We ran r2SCAN+rVV10 on a Nb2B3 (010) (Cmcm)/Fe2B (001) (I4/mcm) junction and found that its work of separation is 4.90 J/m², its shortest distance across is 1.85 Å and its contact potential is -1.31 eV.
We ran r2SCAN with hybrid band edges on a 4H-SiC channel with an a-Ga0.8Y0.2O1.5 dielectric (remark: a learned potential made the glass; this method failed a lab check: barrier for electrons) and found that its electron barrier is -0.615 eV.
When NiGe(001) contact to Ge(001) with selenium substituted for germanium at the interface (impurity sheet density 1.03×10¹⁴ cm⁻²) is calculated with r²SCAN (remark: a nearly equal site gives another shift; the contact is strongly strained; an idealized interface; this method failed its lab check), the energy relative to the main interface site (in place of Ge, in the interior of Ge) is 2.00 eV, the energy relative to the main interface site (in place of Ge, in the seventh atomic layer of Ge) is 1.74 eV, the energy relative to the main interface site (in place of Ge, in the third atomic layer of Ge) is 0.58 eV, the energy relative to the main interface site (in place of Ge, in the first atomic layer of Ge) is 0.00 eV, the energy relative to the main interface site (in place of Ge, in the second atomic layer of NiGe) is 0.20 eV and the energy relative to the main interface site (in place of Ge, in the third atomic layer of NiGe) is 0.09 eV.
We ran r2SCAN with HSE06 band edges on a Ni3W/a-HfO2 stack (remark: a learned potential made the glass; doubtful) and found that its hole barrier is 3.621 eV.
We ran HSE06+SOC on Ge/Al0.75Ga0.25As on GaAs0.5P0.5(110) and found that its hole barrier from the first layer into the second is 1.109 eV, its computed first layer's gap is 0.556 eV and its computed second layer's gap is 1.666 eV.
When a NbGe2/AlGaN2 (0001) Schottky junction is calculated with r2SCAN with HSE06 band edges (remark: this method failed its lab check), the electron barrier is 2.00 eV and the hole barrier is 2.19 eV.
When the Ge–InAlAs (12.5% In) heterointerface, (110) orientation, at the in-plane lattice constant of Ge is calculated with HSE06+SOC (remark: this method failed a lab check: barrier for electrons), the electron barrier from the first layer into the second is 0.037 eV.
When I-42m V3S(110) on P-4m2 Ga2AsP(100) [zincblende (110)] is calculated with r2SCAN+rVV10 with HSE06 band edges (remark: this method failed a lab check: a barrier's change between two metals on one substrate), the electron barrier is 0.99 eV and the hole barrier is 0.77 eV.
When R-3c Ti2O3(0001) on I4/mmm WSi2(110) is calculated with r2SCAN+rVV10, the work of separation is 2.02 J/m², the shortest distance across is 2.53 Å and the contact potential is -0.71 eV.
We ran r2SCAN with HSE06 band edges on BaCo on amorphous SiO2 (remark: a learned potential made the glass; doubtful) and found that its hole barrier is 6.514 eV.
When amorphous Zr0.7Zn0.3O1.24N0.31 on 4H-SiC is calculated with dielectric-dependent PBE0 (remark: a learned potential made the glass), the computed insulator gap is 4.150 eV.
We ran HSE06+SOC on the Ge–ZnSTe (31.25% Te) heterointerface, (110) orientation, at the in-plane lattice constant of Ge and found that its hole barrier from the first layer into the second is 1.170 eV, its computed first layer's gap is 0.716 eV and its computed second layer's gap is 1.955 eV.